r2SCAN+U predicts that monoclinic scandium iridium molybdenum oxide Sc7IrMo8O32 (space group C2/m) has a modulus of rigidity (G) of 96 GPa and a modulus of elasticity in tension of 251 GPa.

r2SCAN+rVV10 predicts that ZnGaOF3 (space group Pmn21) has a density of 5.33 g/cm³, a formation energy with respect to competing phases of 17 meV per atom and a cohesive energy of 4.25 eV atom⁻¹.